At the r²SCAN+rVV10 level, IrTi3Ta2 (R-3m) shows a N(E) within ~0.4 eV of EF of 0.747 states/eV per atom.

At the optPBE-vdW level, Al2ZnZr (P4/mmm) shows a N(E) within ~0.4 eV of EF of 0.265 states/eV per atom.

At the hybrid DFT (HSE06) level, Ti2TaMoNb2C6 (C2) shows a N(E) within ~0.4 eV of EF of 0.255 states/eV per atom and a highest Γ-point phonon frequency of the simulation cell of 737.4 cm^-1.

At the SOGGA level, AgCo2Zr2 (C2/m) shows a N(E) within ~0.4 eV of EF of 0.925 states/eV per atom and a max. atomic spin moment ms of 0.000 μ_B.

According to r²SCAN+D3(BJ), HfTi4S4Se6 (P3m1) has a N(E) within ~0.4 eV of EF of 0.287 states/eV per atom.

According to r²SCAN-L, W3S8O (Cmmm) (at 2 GPa) has a N(E) within ~0.4 eV of EF of 0.501 states/eV per atom.

At the DFT (r2SCAN) level, TaTiHfNb3Si4 (Pm) shows a N(E) within ~0.4 eV of EF of 0.343 states/eV per atom, a highest Γ-point phonon frequency of the simulation cell of 478.6 cm^-1 and a ΔH_mix relative to TaTiNb4Si4 (P4/m) and TaTiHf4Si4 (P4/m) of -11.62 meV per atom.

According to hybrid DFT (HSE06), Ni3PtSi8 (Pm-3m) has a N(E) within ~0.4 eV of EF of 0.192 states/eV per atom and a ΔH_mix relative to NiSi2 (Fm-3m) and PtSi2 (Fm-3m) of 21.26 meV per atom.